Computed values

[r²SCAN] Zr2CoRu (P4/mmm): saturation magnetic polarisation J_s = 0.19 T, degree of spin polarisation at the Fermi energy = 61 %
[r2SCAN+U] La2MnO6V (P21/c): saturation magnetic polarisation J_s = 0.56 T
[r²SCAN] CoLa4Mg3 (P4/mmm): saturation magnetic polarisation J_s = 0.062 T, degree of spin polarisation at the Fermi energy = 16 %
[r2SCAN+rVV10] Cs3AgMg2Br9 (P-3m1): saturation magnetic polarisation J_s = 0.025 T, degree of spin polarisation at the Fermi energy = -59 %
[r2SCAN+U] CaCdF8U (I-4m2): saturation magnetic polarisation J_s = 0.14 T
[r²SCAN] CaSr3 (I4/mmm): saturation magnetic polarisation J_s = 0.040 T, degree of spin polarisation at the Fermi energy = -20 %
[r²SCAN] AlCr3Mn2Se8 (R-3m): saturation magnetic polarisation J_s = 0.73 T
[r²SCAN] cuprosklodowskite (CuU2Si2O10(OH)2·6H2O): saturation magnetic polarisation J_s = 0.030 T
[r2SCAN+U] Cl6K2LiNi (R-3m): saturation magnetic polarisation J_s = 0.050 T, degree of spin polarisation at the Fermi energy = 100 %
[r²SCAN] GaRu5V4 (P4/mmm): saturation magnetic polarisation J_s = 0.21 T, degree of spin polarisation at the Fermi energy = 69 %
[r²SCAN] In2RuSc6 (P-62m): saturation magnetic polarisation J_s = 0.094 T, degree of spin polarisation at the Fermi energy = 34 %
[r²SCAN] As4EuMg5 (P-3m1): saturation magnetic polarisation J_s = 0.36 T, degree of spin polarisation at the Fermi energy = 100 %
[r2SCAN+U] Bi4Fe3MnO12 (P1): saturation magnetic polarisation J_s = 0.046 T
[r²SCAN] CoFeMn14 (P4/mmm): saturation magnetic polarisation J_s = 0.52 T, degree of spin polarisation at the Fermi energy = -19 %
[r²SCAN] AgNiPd14 (Amm2): saturation magnetic polarisation J_s = 0.30 T, degree of spin polarisation at the Fermi energy = -69 %
[r²SCAN] CsCl-type MnV: saturation magnetic polarisation J_s = 0.095 T, degree of spin polarisation at the Fermi energy = -6 %